ordered Ta$_{0.75}$Nb$_{0.25}$C in Pm$\bar{3}$m, +2.4% biaxial strain parallel to (001) by DFT (PBE) → density of states at the Fermi level 0.349 states/eV per atom, mean in-plane stress, positive in tension 14.65 GPa